First-principles data

| formula | symmetry | case | functional | result |
|---|---|---|---|---|
| Mo2Y2Si2C | No. 12 | - | DFT-r2SCAN | density 5.91 g/cm³; energy above competing phases -50 meV/atom; cohesive energy 5.87 eV/atom; states at Fermi level 0.24 per eV per atom |
| TaAl | Cmmm | (100) surface | DFT-r2SCAN | surface energy 2.32 J/m² |
| CuKS | No. 62 | (100)-oriented surface | DFT-r2SCAN | ionization potential 3.17 eV |
| NiMn3Hf2 | No. 194 | - | DFT-r2SCAN | bulk modulus 114 GPa |
| chalcopyrite MgSnAs2 | I-42d | - | a model fitted to full electron-phonon transport (PBEsol, on bands fitted to HSE06's) | best power factor with electrons, as a mean over directions, by a model fitted to full matrix elements 17 μW/(cm K²) |
| KBa4O5 | I4/m | - | r²SCAN+rVV10 | energy of formation -2.46 eV per atom |
| SnCr4S8 | No. 216 | temperature: 300 | r²SCAN+U | share of the heat-carrying phonons' scattering that is by four-phonon collisions at 300 K by the Boltzmann equation in r2SCAN+U 3.0 %; free path beyond which half of the heat is carried at 300 K by the Boltzmann equation in r2SCAN+U 149.2 nm |
| Eu2AsCl | No. 166 | - | DFT-r2SCAN | energy of formation -1.94 eV per atom |